## TiNbN (space group P31m, trigonal)
GGA-PBEsol results
lowest optical phonon at the zone centre (negative if imaginary): 168.8 cm⁻¹

## Ta3ZrW2 (space group P4/mmm), +3% uniaxial strain along [001]
GGA-PBEsol results
lowest optical phonon at the zone centre (negative if imaginary): 63.37 cm⁻¹

## PbInIr₂ (space group P4/mmm, tetragonal), lattice parameters set to Ir₂InGa values
MACE-MPA-0 (machine-learned potential) results
lowest optical phonon at the zone centre (negative if imaginary): 103.9 cm⁻¹

## SnSr₆S₈ (space group Fm3̄m, cubic)
GGA-PBEsol results
lowest optical phonon at the zone centre (negative if imaginary): 70.36 cm⁻¹
birefringence (extraordinary less ordinary index): 0.000

## CdAl2S4 (space group P-42m), on the lattice of MgAl2S4
HSE results
lowest optical phonon at the zone centre (negative if imaginary): 86.07 cm⁻¹

## Ti3Mg2 (space group R-3m)
MACE-MPA-0 (machine-learned potential) results
lowest optical phonon at the zone centre (negative if imaginary): 117.3 cm⁻¹

## Al₃CuRh₂W₂ (space group P4mm, tetragonal)
PET-MAD-S 1.6 (machine-learned potential) results
lowest optical phonon at the zone centre (negative if imaginary): 107.9 cm⁻¹

## Bi₂BeCs₄ (space group R3̄m, rhombohedral)
r²SCAN results
lowest optical phonon at the zone centre (negative if imaginary): 20.31 cm⁻¹